Simulation summary

WGeSi [I4mm], Zn substituting for Ge, 1 in 9; SevenNet-0 (machine-learned potential); energy of substitution 0.43 eV
B6P [R-3m], C substituting for B (next to 5 B and 1 P), 1 in 24; r2SCAN; energy of substitution 3.11 eV
α-Ga4GeO8, Sn-for-Ga substitution (SnGa) (6-fold site), 1 out of 8; PET-OMAD-S (machine-learned potential); energy of substitution 1.76 eV
ordered In0.4Ga0.6As [Cm], Cd-for-In substitution (CdIn) (site 1 of 2), 1 out of 6; vdW-DF-C09 (remark: doubtful: it includes the strain energy of another functional's geometry); energy of substitution 0.73 eV
delafossite CuAlO2 [R-3m], Cd substituting for Al, 1 in 7; WC (remark: doubtful: it includes the strain energy of another functional's geometry); energy of substitution 6.58 eV
cubic O7P2Ti [Pa-3], Si-for-P substitution (SiP), 1 out of 8; PBEsol; energy of substitution 0.82 eV
Cd2Mg2SeTe3 [Amm2], Bi-for-Se substitution (BiSe), 1 out of 4; PET-OMat-S (machine-learned potential); energy of substitution 2.29 eV
OsSe2 [Pa-3], Bi-for-Se substitution (BiSe), 1 out of 16; PBE; energy of substitution 2.30 eV
rock-salt TiN [Fm-3m], S substituting for N, 1 in 16; MACE-MPA-0 (machine-learned potential); energy of substitution 2.37 eV
SnSSe [P2/m], I substituting for Se, 1 in 8; r2SCAN+D3(BJ); energy of substitution 0.27 eV
GeSb2Se2Te2, P-for-Te substitution (PTe) (site 1 of 2) in a sheet, 1 out of 8; r2SCAN+rVV10; energy of substitution 0.75 eV
Ag3Cu3Sn2 [Pmm2], Pd-for-Ag substitution (PdAg) (site 2 of 2), 1 in every 12, with -0.75% equibiaxial strain parallel to (100) in the ordered crystal's frame; PET-MAD-S 1.6 (machine-learned potential); energy of substitution -1.03 eV
ordered Ge0.4Si0.6 [Imm2], Sb-for-Ge substitution (SbGe) (site 2 of 4), 1 out of 12; PET-OMat-S (machine-learned potential); energy of substitution 0.80 eV
CuAu-ordered Ga0.5Al0.5As [P-4m2], Ge-for-As substitution (GeAs), 1 out of 16; LDA (remark: doubtful); energy of substitution 1.44 eV
NiSeTe [P3m1], S-for-Te substitution (STe), 1 out of 9; LDA (remark: doubtful: it includes the strain energy of another functional's geometry); energy of substitution -0.36 eV
NiPdZn2 [Pmmm], Fe-for-Pd substitution (FePd), 1 out of 8; r2SCAN (remark: doubtful: it includes the strain energy of another functional's geometry); energy of substitution 1.65 eV
CuAu-ordered CuInS2, Co-for-Cu substitution (CoCu), 1 out of 8; r2SCAN+rVV10 (remark: doubtful: it includes the strain energy of another functional's geometry); energy of substitution 0.81 eV
Al4TeSeS2 [P3m1], Ge substituting for Al (site 3 of 4), 1 in 16; r2SCAN+rVV10; energy of substitution 1.31 eV
ordered LaAl1.5In0.5 [Pmm2], Ge-for-Al substitution (GeAl) (next to 3 Al), 1 out of 12; PBEsol; energy of substitution -0.46 eV
AlN, Ge substituting for Al in a sheet, 1 in 16; PET-OMat-S (machine-learned potential); energy of substitution 2.28 eV
GaSiV6 [Pm-3], Cu-for-Ga substitution (Cu(Ga)), 1 out of 4; SCAN (remark: doubtful: it includes the strain energy of another functional's geometry); energy of substitution 1.15 eV
AlGaO3 [R3c], Ge-for-Al substitution (GeAl), 1 out of 8; PBE; energy of substitution 5.84 eV
CHf2N2Zr [I4/mmm], Ti-for-Zr substitution (TiZr), 1 out of 5; MACE-MPA-0 (machine-learned potential); energy of substitution 0.06 eV
Ag6AlBi [Pmm2], Zn-for-Al substitution (ZnAl), 1 out of 4; MACE-MPA-0 (machine-learned potential); energy of substitution 0.09 eV